First-principles data

Ta$_{2}$CO (P4/mmm), on the lattice of Zr2CO / DFT (r2SCAN) (remark: without LO-TO splitting) / highest-frequency Γ mode without LO–TO splitting 389 cm-1
β-MoNi$_{4}$, -3% biaxial strain in the (001) plane / DFT (PBEsol) (remark: without LO-TO splitting) / highest-frequency Γ mode without LO–TO splitting 291 cm-1
Y2Ni2Te (P-6m2) / SevenNet-0 (machine-learned potential) (remark: without LO-TO splitting) / highest-frequency Γ mode without LO–TO splitting 177 cm-1
Y2Sc2Se3S (Pm), -3% biaxial strain in the (001) plane, other dimensions held / DFT (PBEsol) (remark: without LO-TO splitting) / highest-frequency Γ mode without LO–TO splitting 362 cm-1
BaZn4Ge2Si (P4/mmm) / DFT (PBEsol) (remark: without LO-TO splitting) / highest-frequency Γ mode without LO–TO splitting 236 cm-1
Sc$_{2}$RuCd$_{2}$ (I4/mmm), on the lattice of Sc2RuZn2 / PET-OMat-S (machine-learned potential) (remark: without LO-TO splitting) / highest-frequency Γ mode without LO–TO splitting 346 cm-1
Mg$_{4}$RhAu (P4/mmm) / DFT (PBEsol) (remark: without LO-TO splitting) / highest-frequency Γ mode without LO–TO splitting 343 cm-1
PdNiIn (P4/nmm) / DFT (PBEsol) (remark: without LO-TO splitting) / highest-frequency Γ mode without LO–TO splitting 227 cm-1